Computed values

Crystal, Symmetry, Method, Magnetization M [μ_B/atom]
IrO₂F, No. 9, r2SCAN meta-GGA, 0.0
CsPbMgCl6, P312, r²SCAN+rVV10, 0.0
BaLaZnRuO6, I-4, r2SCAN meta-GGA, 0.0
CoMgAc₂O₆, No. 225, r²SCAN+U, 0.0
GaCrTaC, No. 164, r2SCAN meta-GGA, 0.0
TiScSi, No. 189, r2SCAN meta-GGA, 0.4
La₈Ge₅As, No. 82, r2SCAN meta-GGA, 0.0
CuPd₄Co, No. 123, r2SCAN meta-GGA, 0.5